Calculated properties

Task: estimate the PBEsol ΔSCF on r2SCAN+rVV10 geometries result for a C atom (in C3H9Si; bonded to 3 H and Si; one of 3 alike) of reacted SiMe3Cl (split into C3H9Si (on O) and Cl (on Al)) on bare a-Al2O3 (surface coverage 0.90 nm⁻²) (remark: its lab check passed, but had no case like this; one small patch, and a learned potential made the glass; other products may be lower).
Answer: core-level C 1s binding energy (from the vacuum level of the adsorbate-free surface, calibrated to one measured line) 289.64 eV

Q: What does r2SCAN+rVV10 give for the etch step COF2(g) → COF (on 1 O and 2 Sr) + F (on 3 Sr and 1 Ti), with the surface's Ti-O, Sr-O and Sr-O parted (COF2 breaking its C-F bond) on pristine SrO-terminated (001) facet of SrTiO3 in its tetragonal phase (surface area of 1.21 nm² per cell) (remark: not checked against measurements; no saddle was found)?
A: The activation barrier (from the start of the path) is 0.00 eV.

Task: estimate the rev-vdW-DF2 result for the reaction Si2H6* → SiH3SiH2* + H* on Si-terminated NiSi2(111) precovered with 15.6 Si per nm² (1.15 nm² cell) (remark: this method missed its lab check on clean surfaces' barriers).
Answer: activation barrier from the adsorbed reactant 0.71 eV and energy of the transition state relative to the gas-phase reactant 0.39 eV

Q: What does DD-PBE0 on HSE06 geometries give for substitutional Al on the Zr site next to substitutional Cl on the O site (Al_Zr–Cl_O) in monoclinic zirconium dioxide (charge -1, spin 1/2, on the O site with 3 Zr at a mean 2.09 Å, about C1 symmetry, nucleus: Zr with 7 O at 2.03 to 2.33 Å, 3.96 Å from the atom with the most spin)?
A: The net spin on the atom (in its Voronoi cell) is 0.024 electrons.

Task: estimate the r²SCAN result for three-coordinated Si defect (2 × Si, 1 × O neighbors) near the interface of Si(001) with HfSiO4 (0.7 Å into the Si from interface 1, the upper (001) face of Si against HfSiO4, total charge 0, reaction: among the atoms of Si• + HCl, a step that breaks O-Hf and O-H and forms Si-H and Si-Cl) (remark: one path at one site in one model; a more direct path may be much lower; not checked against measurements).
Answer: reverse barrier 1.27 eV

Task: estimate the r²SCAN result for a Ga atom (bonded to 4 O; 3.81 Å from the defect) at interstitial H (charge -1; as a hydroxyl; nearest metals Ga at 2.2 Å, Zn at 2.3 Å, In at 2.4 Å, In at 3.0 Å and In at 3.0 Å) in amorphous In-Ga-Zn oxide (In:Ga:Zn = 2:1:1) (remark: such values missed their lab check; a learned potential made the glass; it may ionize in a larger cell; metals trap two of the electrons, and in HSE06 such forms are almost never as stable as charge +1).
Answer: quadrupole coupling C_Q of ⁷¹Ga -17.0 MHz and field-gradient asymmetry η 0.65

Q: What does r2SCAN molecular dynamics give for a lattice O atom given an initial recoil energy in silicon dioxide (SiO2) (α-quartz lattice, CN = 2 (Si), N_atoms = 180, T = 0 K, angle of recoil to one of the atom's bond axes (toward that neighbor) ≈ 3°, to an outward bond vector = 3°, to the c axis = 71°, impact parameter b = 0.1 Å for Si at 1.6 Å along the recoil direction) (remark: this method missed its lab check in oxides; the pseudopotentials are a few % off in the closest collision)?
A: The threshold displacement energy (for any lasting damage) is 49.1 eV and the threshold displacement energy (for a Frenkel pair, not necessarily of the struck atom) is 49.1 eV.

Task: estimate the TASK result for interstitial H near the interface of Al2O3 on 4H-SiC(0001) (0.2 Å into the amorphous Al2O3 from interface 2, the C face, (000-1), of 4H-SiC against Al2O3, bonded to 1 C at charge +1, bonded to 1 C at charge -1) (remark: one site in one model; shallow levels aren't counted; includes a wider rearrangement of the stack).
Answer: stable charge across the gap of 4H-SiC -1 e

Task: estimate the r2SCAN+rVV10 + harmonic transition-state theory on rescaled rev-vdW-DF2 geometries and vibrations result for migration of the P atom deeper into Al3Ti at its Al-terminated (110) surface (phosphorus coverage 1.4 nm⁻², from the most favorable site on the surface to the most favorable one at most 2.15 Å beneath it) (remark: not checked against measurements; the saddle leads to a state with a displaced host atom).
Answer: log10 of the rate constant in s⁻¹ (200 °C) -9.0, log10 of the rate constant in s⁻¹ (300 °C) -5.2 and log10 of the rate constant in s⁻¹ (400 °C) -2.5

Task: estimate the HSE06 on r2SCAN geometries result for an In atom (bonded to 6 O; 2.81 Å from the defect) at an O vacancy holding two H (charge 0; as two H on metals; the missing O was bonded to 4 In; nearest metals In at 1.9 Å, In at 2.1 Å, In at 2.4 Å, In at 2.6 Å and In at 3.4 Å) in amorphous indium zinc oxide with an atomic In:Zn ratio of 2:1 (remark: such values missed their lab check, which had only other elements; a learned potential made the glass).
Answer: quadrupole coupling C_Q of ¹¹⁵In 142 MHz

Q: What does RPBE on rescaled r2SCAN geometries give for an isolated 0.72 nm thick (10-10) slab of rhenium (Re) [P6_3/mmc] (conduction along [1-210] at 300 K, 6 layers of atoms, each face ending in Re and cut 0.80 Å above the layer beneath) (remark: not checked against measurements)?
A: The ballistic conductance per width is 12.3 G₀/nm, the ballistic conductance per cross-sectional area is 1.32 ×10¹⁵ S/m², the ratio to the bulk's ballistic conductance per area is 1.20 and the ratio to the bulk's conductivity (at the same constant relaxation time) is 1.08.

Task: estimate the HISS result for interstitial C next to interstitial C in 4H-SiC [P63mc] (net spin 1 μB at charge +1 and 0 μB at charge 0).
Answer: mass-weighted displacement ΔQ between the charge states (+1/0) 0.78 amu^½ Å and largest displacement of an atom between the charge states (+1/0) 0.08 Å

Q: What does r2SCAN with HSE06 band edges give for substitutional Er on the Zn site (Er_Zn) in ordered ZnSe0.25S0.75 [P-43m] (alloy with an ordered atomic arrangement) (remark: a charge may not be stable; the host's gap may be too narrow; the carriers may be the host's own; this method missed its lab check; 4f levels left out)?
A: The transition level above valence band (+1/-1) is 2.96 eV and the transition level below conduction band (+1/-1) is 0.07 eV.

Q: What does PBE0-D3(BJ)//ωB97X-D3(BJ) give for the gas-phase ligand exchange SiH3Br + AlH3 → SiH4 + AlH2Br (remark: not checked against measurements)?
A: The activation enthalpy at 298 K (from separated reactants, singlet path) is -12.3 kJ/mol.

Q: What does HSE give for substitutional W on the Mg site (W_Mg) in ordered Mg0.25Zn0.75Se [P-43m] (alloy with an ordered atomic arrangement) (remark: spin-orbit coupling matters here, and is left out; less sure for a partly filled d or f shell; the host's gap may be too narrow)?
A: The transition level above valence band (+2/+1) is 1.40 eV, the transition level below conduction band (+2/+1) is 1.24 eV, the transition level above valence band (+1/0) is 2.05 eV and the transition level below conduction band (+1/0) is 0.59 eV.

Task: estimate the DD-r2SCAN result for a Rh interstitial defect (Rh_i) in zinc blende gallium(III) arsenide [F-43m] (lowest-energy configuration for each charge state).
Answer: isotropic principal value of the elastic dipole (positive if it expands the crystal) (charge +1, Fermi level at the valence band top) 4.9 eV

Task: estimate the binary-encounter-Bethe (BEB) theory on G0W0 levels//ωB97X-D3(BJ) result for gaseous BH2(NHtBu) (name: (tert-butylamino)borane) (remark: not checked against measurements).
Answer: electron energy at the peak of the ionization cross section 74 eV

Q: What does GGA-PBEsol give for the band of the antisymmetric Ga-O stretch of O bonded to three Ga and Zn (mixed with the Zn-O stretch of O bonded to three Ga and Zn; one mode per cell) at the reacting site before the step O-GaMe2* + H2O → O-GaMe(OH)* + CH4 (earlier: GaMe3 binds at O-H and loses Me as CH4) on a-InGaZnO4 surface at a coverage of 6.9 OH/nm² (in-plane cell area of 1.2 nm²) (remark: one small patch, and a learned potential made the glass)?
A: The mean length of the stretching bonds is 2.019 Å.

Task: estimate the harmonic transition-state theory on optB88-vdW//rev-vdW-DF2 result for the reaction NiCl2* → NiCl* + Cl* on Ni/Si-terminated NiSi(111) precovered with 3.5 N(CH3)2 per nm² (1.16 nm² cell) (remark: the same calculation in rev-vdW-DF2 missed its lab check on clean surfaces' barriers; the layer rearranges into a higher form than its reference, and a lower one may exist).
Answer: log10 of the backward rate constant in s⁻¹ (300 °C, per site at unit coverages) 0.4 and log10 of the reaction probability per collision from the gas (300 °C, if the layer doesn't block it) 0.0

Task: estimate the LAK on r2SCAN geometries result for a hydroxyl's O at interstitial H (charge +1) in amorphous In-Ga-Zn oxide (In:Ga:Zn = 1:3:6) (remark: such values missed their lab check; a learned potential made the glass; some sites aren't minima in HSE06; some sites include a lasting rearrangement of the glass).
Answer: size of the quadrupole coupling C_Q of ¹⁷O (mean over the 3 sites where it's bonded to 1 In and 1 Zn) 7.07 MHz, size of the quadrupole coupling C_Q of ¹⁷O (mean over the 6 sites where it's bonded to 1 In and 2 Zn) 4.72 MHz and size of the quadrupole coupling C_Q of ¹⁷O (mean over the 8 sites where it's bonded to 3 Zn) 4.80 MHz

Task: estimate the ωB97M-V/C-PCM//B3LYP-D4 with no outer waters result for the aqueous equilibrium [Ti(H2O)6]³⁺ + C2H4NO2⁻ ⇌ [Ti(C2H5NO2)(OH)(H2O)4]²⁺ + H2O (ligand, in any protonation state: glycinate) (remark: the same calculation in ωB97M-V/SMD missed its lab check).
Answer: log10 of the binding constant at 25 °C 34.2

Q: What does r²SCAN give for Zn-substituted GaP (F-43m, 1.56% Zn occupancy on the Ga site, 3.9×10²⁰ cm⁻³) (regularly spaced neutral dopants, constrained to the pristine r2SCAN cell) (remark: the same calculation in HSE06 missed its lab check)?
A: The change from spin-orbit coupling in the optical effective mass (undoped host with as many holes in rigid bands) is 7 %.

Task: estimate the LDA result for a bilayer of WSiGeN4 (N-Si-N-W-N-Ge-N from the bottom) on MoSi2N4 sliding from AbBcBbA BaAcAaB to AbBcBbA CbBaBbC stacking (stacking order: bottom → top, anions: uppercase, in-plane lattices: strained to match) (remark: not checked against measurements; the LDA lacks long-range dispersion).
Answer: interlayer binding energy (in AbBcBbA BaAcAaB stacking) 12.86 meV/Å²

Q: What does ωB97M-V/SMD//B3LYP-D4 with no outer waters give for [Sc(C2O4)2(H2O)3]⁻(aq) (pentagonal bipyramidal, singlet, ligand bound by 4 carboxyl O; ligand, in any protonation state: oxalate)?
A: The intrinsic atomic orbital charge on Sc is 1.40 e, the mean intrinsic atomic orbital charge per oxalate ligand is -1.46 e, the mean intrinsic atomic orbital charge per water ligand is 0.17 e and the intrinsic atomic orbital charge on the most positive H is 0.440 e.

Q: What does rev-vdW-DF2 give for the reaction HfCp2* → Hf(cyclo[CCHCHCHCH])(Cp)* + H* on Hf/N-terminated HfN(100) (remark: this method missed its lab check)?
A: The activation barrier from the adsorbed reactant is 0.90 eV.

Q: What does r²SCAN give for an In atom (bonded to 6 O; 3.95 Å from the defect) at interstitial H (charge -1; as a hydroxyl; nearest metals Ga at 2.3 Å, In at 2.6 Å, In at 2.8 Å, In at 2.8 Å and Ga at 3.0 Å) in amorphous In-Ga-Zn oxide (In:Ga:Zn = 3:1:2) (remark: not checked against measurements; a learned potential made the glass; it may ionize in a larger cell; metals trap two of the electrons, and in HSE06 such forms are almost never as stable as charge +1; without the cell's charged background, about 0.2 eV higher per unit of positive charge; with the core hole its sign may differ)?
A: The initial-state In 1s binding-energy shift (relative to its element's mean in the defect-free film) is -0.46 eV and the initial-state In 1s binding-energy shift (relative to the same atom without the defect) is 0.02 eV.

Q: What does PBE0-D3(BJ)/SMD//B3LYP-D4 give for bond-breaking attack by aqueous H2O2, whose O–O bond stays intact, on the Ga–O bond of the Ga-silicate model cluster Ga(OH)2(H2O)–OSi(OH)3 (with 3 extra explicit water molecules and 1 M etchant, route where the new group first attaches to the metal) (remark: this method missed its lab check; the metal has fewer neighbors than in many solids, so may react far more easily than its film; the metal may hold too few waters; ωB97M-V's barriers on metals are below measured ones; forms with a further bridge, which can be much lower, were left out)?
A: The Gibbs energy barrier at 25 °C (largest rise from the reactants or any minimum reached first) is 53.4 kJ/mol and the log10 of the Eyring rate per bond in s⁻¹ (25 °C, 1 mol/L of etchant) is 3.4.

Q: What does CCSD(T)//ωB97X-D3(BJ) give for the gas-phase reaction SiF3OH + H2O → SiF2(OH)2 + HF (remark: the same calculation in ωB97M-V missed its lab check on activation energies)?
A: The activation enthalpy at 298 K (from separated reactants, singlet path) is 101.2 kJ/mol.

Q: What does ωB97X-D3(BJ) give for the product complex of the gas-phase reaction Ru(dmpd)2 + SiH(NH2)3 → RuH(dmpd) + Si(NH2)3(CH(C(CH2)(CH3))2) (singlet; second reactant: a molecular model of a hydride on nitride; surface modeled: silicon nitride; dmpd: 2,4-dimethylpentadienyl)?
A: The entropy at 298 K and 1 bar relative to the separated reactants is -195.6 J/(mol K), the Ru-N distance (additional bond between the two reactants) is 2.17 Å, the Ru-N Mayer bond order (additional bond between the two reactants) is 0.40 and the total Hirshfeld charge on the first reactant's atoms is -0.14 e.

Task: estimate the PBEsol on HSE06 geometries result for substitutional F on the O site next to substitutional Mg on the Ga site (F_O–Mg_Ga) in monoclinic gallium(III) oxide (charge +1, spin 1/2, on the O site with 3 Ga at a mean 1.91 Å and the Ga site with 6 O at a mean 2.00 Å, about C1 symmetry, nucleus: O with 2 Ga at 1.92 to 2.11 Å and 1 Mg at 2.13 Å, with the most spin).
Answer: isotropic ¹⁷O hyperfine coupling a -22.1 MHz, axial ¹⁷O hyperfine coupling b (A∥ = a + 2b) -78.2 MHz, quadrupole coupling eQVzz/h of ¹⁷O -6.41 MHz and net spin on the atom (in its Voronoi cell) 0.536 electrons

Q: What does r2SCAN on HSE06 geometries give for substitutional Sc on the Al site next to an Al vacancy defect (Sc_Al–v_Al) in wurtzite aluminum nitride [P6_3mc] (charge -1, spin 1, about Cs symmetry, nucleus: N with 3 Al at 1.87 to 1.89 Å, with the most spin, mean of 2 alike)?
A: The quadrupole coupling eQVzz/h of ¹⁴N is 5.04 MHz and the net spin on the atom (in its Voronoi cell) is 0.767 electrons.

Q: What does r2SCAN + T-matrix and Boltzmann transport give for substitutional N on the O site (N_O) in B4 zinc(II) oxide (RTA at 300 K, q = +1, S = 2/2, n_def = 1×10²⁰ cm⁻³, without phonon–carrier scattering) (remark: this method missed its lab check on dopants that give free carriers; the defect's scattering is probably a little low; leaves out scattering by the defect's spin or reorientation; sensitive to a small gap between the defect's levels)?
A: The phonon frequency (below which 50% of the heat is carried) is 2.3 THz and the phonon mean free path (below which 50% of the heat is carried) is 68 nm.